DFT results

[PBE0] orthorhombic SnGeSi2O8 in Immm (remark: doubtful: it includes the strain energy of another functional's geometry): energy of mixing from GeSiO4 and SnSiO4 in the Cmmm structure = 24.69 meV/atom